First-principles data

- MoWO₅ in I4mm: MACE-MPA-0 (machine-learned potential) (remark: without LO-TO splitting) highest zone-center phonon 908 cm-1